## Zr2ZnN (R-3m), (11-20) surface, 8.1 Å film
PBEsol results
surface energy: 2.0 J/m²